| Compound | Space group | Functional | Mean bond length between the La site and its 8 nearest neighbours [Å] |
|---|---|---|---|
| LaNbO₄ (lanthanum orthoniobate) | P2/c, no. 13 | PBEsol | 2.483 |